formula  space group  system  theory  lattice parameter along the a axis [Å]  b-axis lattice constant [Å]  length of lattice vector c [Å]  D_calc [g/cm³]  average nearest-neighbour interatomic distance [Å]  minimum first-shell coordination distance d_min of Si [Å]  observed
TiSi (titanium monosilicide)  Cmmm, orthorhombic  +0.8% uniaxial deformation along [001]  PBEsol  3.604  4.114  3.815  4.460  2.624  2.624  unstrained TiSi (FeB type, Pnma): density 4.34 g/cm³